Calculations on UOTe (P4/nmm) with r2SCAN yield a Bader volume averaged over U sites of 18.6 Å³, a Bader volume averaged over O sites of 11.3 Å³ and a Bader volume averaged over Te sites of 32.2 Å³. Calculations on In5Te6 (C2/m) with r²SCAN+rVV10 yield a Bader volume averaged over In sites of 21.3 Å³ and a Bader volume averaged over Te sites of 38.0 Å³. Calculations on Sr2MgZn3Sn4 (P-4m2, no. 115) with r2SCAN yield a Bader volume averaged over Sr sites of 21.0 Å³, a Bader volume averaged over Mg sites of 7.5 Å³, a Bader volume averaged over Zn sites of 20.3 Å³ and a Bader volume averaged over Sn sites of 35.2 Å³. With r²SCAN+rVV10, we obtain for magnesium chloride diammoniate (Mg(NH3)2Cl2) (Imma, no. 74) a Bader volume averaged over Mg sites of 5.3 Å³, a Bader volume averaged over N sites of 16.2 Å³, a Bader volume averaged over H sites of 3.6 Å³ and a Bader volume averaged over Cl sites of 30.8 Å³. With r²SCAN+rVV10, we obtain for FrCuNpSe3 (Cmcm, no. 63) a Bader volume averaged over Fr sites of 41.1 Å³, a Bader volume averaged over Cu sites of 14.7 Å³, a Bader volume averaged over Np sites of 19.9 Å³ and a Bader volume averaged over Se sites of 33.8 Å³. Calculations on BaMgNiF7 (P2_1/c, no. 14) with r²SCAN+U yield a Bader volume averaged over Ba sites of 23.0 Å³, a Bader volume averaged over Mg sites of 4.5 Å³, a Bader volume averaged over Ni sites of 7.0 Å³ and a Bader volume averaged over F sites of 13.1 Å³. With r2SCAN, we obtain for CuRuO(AsO4) (P-1) a Bader volume averaged over Cu sites of 10.4 Å³, a Bader volume averaged over Ru sites of 11.5 Å³, a Bader volume averaged over As sites of 7.6 Å³ and a Bader volume averaged over O sites of 11.9 Å³. With r2SCAN, we obtain for YScMg (P4/nmm, no. 129) a Bader volume averaged over Y sites of 25.6 Å³, a Bader volume averaged over Sc sites of 25.6 Å³ and a Bader volume averaged over Mg sites of 27.2 Å³.